With HSE06-D3(BJ)//r²SCAN+rVV10, we obtain for the reaction [C4H9S]* + LaCp3 → C5H5* + [C4H9S]La(C5H5)2* (LaCp3 = tris(cyclopentadienyl)lanthanum) at a full inhibitor layer of butanethiol (bound by BuSH + OH* → C4H9S* + H2O; 3.3 per nm²) on OH-terminated amorphous HfO$_2$ (6.7 OH nm⁻²) (1.19 nm² supercell) (remark: not checked against measurements; an unconfirmed saddle; one patch of a glass that a learned potential made) an energy of the transition state with respect to the separated reactants of -0.02 eV and an E$_a$ from the adsorbed state of 1.18 eV.